Simulation summary

compound & symmetry & method & K0 [GPa] \\
\hline
MgCd2ZnTe3Se & P1, No. 1 & DFT (PBEsol) & 44 \\